[DFT-r2SCAN] La3PdInS7 [P63]: largest atomic magnetic moment = 0.82 Bohr magnetons, saturation magnetic polarisation Js = 0.08 T, magnetic energy difference ΔE = E_other − EFM (lowest-energy other order) = 1 meV per magnetic atom
[DFT-r2SCAN] PdMn3 [P-4m2, #115]: largest atomic magnetic moment = 3.97 Bohr magnetons, saturation magnetic polarisation Js = 0.00 T, magnitude of the spin polarization at the Fermi level = 0.00 %, magnetic energy difference ΔE = E_other − EFM (lowest-energy other order) = -214 meV per magnetic atom
[r2SCAN+rVV10] IrCr2Se5 [C2/m, #12] (remark: the magnetic order is undecided): largest atomic magnetic moment = 2.88 Bohr magnetons, saturation magnetic polarisation Js = 0.00 T, magnitude of the spin polarization at the Fermi level = 0.00 %, magnetic energy difference ΔE = E_other − EFM (lowest-energy other order) = -4 meV per magnetic atom
[r2SCAN+U+rVV10] VRb2I4Cl2 [C2/m, #12] (remark: the magnetic order is undecided): largest atomic magnetic moment = 1.03 Bohr magnetons, saturation magnetic polarisation Js = 0.00 T, magnetic energy difference ΔE = E_other − EFM (lowest-energy other order) = -1 meV per magnetic atom
[DFT-HSE06] CrMoO3 [R-3]: largest atomic magnetic moment = 2.39 Bohr magnetons, saturation magnetic polarisation Js = 0.00 T
[DFT-r2SCAN] Tc2Nb4O15 [P-1, #2]: largest atomic magnetic moment = 1.35 Bohr magnetons, saturation magnetic polarisation Js = 0.00 T, magnetic energy difference ΔE = E_other − EFM (lowest-energy other order) = -132 meV per magnetic atom
[r2SCAN+U] Co2AgO4 [P2/m, #10] (remark: the magnetic order is undecided): largest atomic magnetic moment = 1.07 Bohr magnetons, saturation magnetic polarisation Js = 0.00 T, magnetic energy difference ΔE = E_other − EFM (lowest-energy other order) = -1 meV per magnetic atom
[DFT-r2SCAN] Fe5Mn2 [P-1, #2]: largest atomic magnetic moment = 3.58 Bohr magnetons, saturation magnetic polarisation Js = 1.73 T, magnitude of the spin polarization at the Fermi level = 28 %, magnetic energy difference ΔE = E_other − EFM (lowest-energy other order) = -11 meV per magnetic atom
[DFT-r2SCAN] CrB-type GaSc (remark: the magnetic order is undecided): largest atomic magnetic moment = 0.10 Bohr magnetons, saturation magnetic polarisation Js = 0.05 T, magnitude of the spin polarization at the Fermi level = 24 %, magnetic energy difference ΔE = E_other − EFM (lowest-energy other order) = 2 meV per magnetic atom
[DFT-r2SCAN] Au7Fe2Nb [P4/mmm, #123] (remark: the magnetic order is undecided): largest atomic magnetic moment = 3.28 Bohr magnetons, saturation magnetic polarisation Js = 0.46 T, magnitude of the spin polarization at the Fermi level = 30 %, magnetic energy difference ΔE = E_other − EFM (lowest-energy other order) = 0.0 meV per magnetic atom
[DFT-r2SCAN] NiGd3La3Sr4Ba3Te12 [P1, #1] (remark: the magnetic order is undecided): largest atomic magnetic moment = 7.10 Bohr magnetons, saturation magnetic polarisation Js = 0.28 T, magnitude of the spin polarization at the Fermi level = 1 %, magnetic energy difference ΔE = E_other − EFM (lowest-energy other order) = 2 meV per magnetic atom
[r2SCAN+rVV10] Ni4YPSe4 [R-3m, #166] (remark: the magnetic order is undecided): largest atomic magnetic moment = 0.05 Bohr magnetons, saturation magnetic polarisation Js = 0.01 T, magnitude of the spin polarization at the Fermi level = 13 %, magnetic energy difference ΔE = E_other − EFM (lowest-energy other order) = 0.0 meV per magnetic atom
[DFT-r2SCAN] Y4MgIrSi2 [I4/mcm] (remark: the magnetic order is undecided): largest atomic magnetic moment = 0.10 Bohr magnetons, saturation magnetic polarisation Js = 0.06 T, magnitude of the spin polarization at the Fermi level = 47 %
[DFT-r2SCAN] Fe4NaAs12 [Im-3, #204]: largest atomic magnetic moment = 1.16 Bohr magnetons, saturation magnetic polarisation Js = 0.00 T, magnitude of the spin polarization at the Fermi level = 0.00 %, magnetic energy difference ΔE = E_other − EFM (lowest-energy other order) = -6 meV per magnetic atom
[r2SCAN+U] V2In4Fe8CaO24 [C2/m, #12]: largest atomic magnetic moment = 3.85 Bohr magnetons, saturation magnetic polarisation Js = 0.00 T, magnetic energy difference ΔE = E_other − EFM (lowest-energy other order) = -193 meV per magnetic atom
[r2SCAN+rVV10] TaSc2FeS6 [P2_1/m, #11]: largest atomic magnetic moment = 3.03 Bohr magnetons, saturation magnetic polarisation Js = 0.00 T, magnitude of the spin polarization at the Fermi level = 0.00 %, magnetic energy difference ΔE = E_other − EFM (lowest-energy other order) = -17 meV per magnetic atom
[DFT-r2SCAN] Al8Fe4Sm [P1, #1] (remark: 4f moments left out; the magnetic order is undecided): largest atomic magnetic moment = 2.93 Bohr magnetons, saturation magnetic polarisation Js = 0.00 T, magnitude of the spin polarization at the Fermi level = 0.00 %, magnetic energy difference ΔE = E_other − EFM (lowest-energy other order) = -4 meV per magnetic atom
[r2SCAN+rVV10] Ni2SiTe4 [Pm]: largest atomic magnetic moment = 0.21 Bohr magnetons, saturation magnetic polarisation Js = 0.00 T, magnitude of the spin polarization at the Fermi level = 0.00 %
[r2SCAN+U] VCu3O5 [P-1, #2]: largest atomic magnetic moment = 0.71 Bohr magnetons, saturation magnetic polarisation Js = 0.00 T, magnetic energy difference ΔE = E_other − EFM (lowest-energy other order) = -41 meV per magnetic atom
[r2SCAN+rVV10] HfNiBeS4 [Pnma, #62]: largest atomic magnetic moment = 1.39 Bohr magnetons, saturation magnetic polarisation Js = 0.00 T, magnetic energy difference ΔE = E_other − EFM (lowest-energy other order) = -59 meV per magnetic atom
[DFT-r2SCAN] NiLa2SrTe5 [P2_1/m, #11]: largest atomic magnetic moment = 0.76 Bohr magnetons, saturation magnetic polarisation Js = 0.03 T, magnitude of the spin polarization at the Fermi level = 13 %, magnetic energy difference ΔE = E_other − EFM (lowest-energy other order) = 55 meV per magnetic atom
[DFT-r2SCAN] VPdSe4 [P6_3/mmc, #194] (remark: the magnetic order is undecided): largest atomic magnetic moment = 1.43 Bohr magnetons, saturation magnetic polarisation Js = 0.00 T, magnitude of the spin polarization at the Fermi level = 0.00 %, magnetic energy difference ΔE = E_other − EFM (lowest-energy other order) = -1 meV per magnetic atom
[DFT-r2SCAN] NiS2 [Pnnm, #58]: largest atomic magnetic moment = 1.28 Bohr magnetons, saturation magnetic polarisation Js = 0.00 T, magnetic energy difference ΔE = E_other − EFM (lowest-energy other order) = -133 meV per magnetic atom [experimental value: NiS2 (phase not stated): ordered moment 1.17 μB (for Ni, antiferromagnetic phase)]
[DFT-r2SCAN] NbLaO [P4/nmm, #129]: largest atomic magnetic moment = 0.78 Bohr magnetons, saturation magnetic polarisation Js = 0.00 T, magnitude of the spin polarization at the Fermi level = 0.00 %, magnetic energy difference ΔE = E_other − EFM (lowest-energy other order) = -112 meV per magnetic atom
[r2SCAN+U] In2Ni2O5 [P-1, #2]: largest atomic magnetic moment = 1.67 Bohr magnetons, saturation magnetic polarisation Js = 0.00 T, magnetic energy difference ΔE = E_other − EFM (lowest-energy other order) = -73 meV per magnetic atom
[DFT-r2SCAN] Ti3Mg2 [C2/m, #12]: largest atomic magnetic moment = 0.81 Bohr magnetons, saturation magnetic polarisation Js = 0.00 T, magnitude of the spin polarization at the Fermi level = 0.00 %
[r2SCAN+rVV10] PdV3Sb3 [Cm, #8]: largest atomic magnetic moment = 2.20 Bohr magnetons, saturation magnetic polarisation Js = 0.00 T, magnitude of the spin polarization at the Fermi level = 0.00 %, magnetic energy difference ΔE = E_other − EFM (lowest-energy other order) = -146.2 meV per magnetic atom
[DFT-r2SCAN] Fe3ErN4 [P3_121, #152] (remark: 4f moments left out; the magnetic order is undecided): largest atomic magnetic moment = 3.35 Bohr magnetons, saturation magnetic polarisation Js = 0.21 T
[r2SCAN+rVV10] BiMo2O10 [P2_1/m, #11] (remark: the magnetic order is undecided): largest atomic magnetic moment = 0.30 Bohr magnetons, saturation magnetic polarisation Js = 0.06 T, magnetic energy difference ΔE = E_other − EFM (lowest-energy other order) = 0.0 meV per magnetic atom
[DFT-r2SCAN] NbHf2O6 [P2_1/c, #14] (remark: the magnetic order is undecided): largest atomic magnetic moment = 0.50 Bohr magnetons, saturation magnetic polarisation Js = 0.11 T, magnitude of the spin polarization at the Fermi level = 100 %, magnetic energy difference ΔE = E_other − EFM (lowest-energy other order) = 0.0 meV per magnetic atom
[DFT-r2SCAN] Pd13Co2Ti2Sc3 [P4/mmm, #123] (remark: the magnetic order is undecided): largest atomic magnetic moment = 1.87 Bohr magnetons, saturation magnetic polarisation Js = 0.13 T, magnitude of the spin polarization at the Fermi level = 49 %
[DFT-r2SCAN] RhAl2O5 [C2/c, #15]: largest atomic magnetic moment = 0.31 Bohr magnetons, saturation magnetic polarisation Js = 0.00 T, magnetic energy difference ΔE = E_other − EFM (lowest-energy other order) = -8 meV per magnetic atom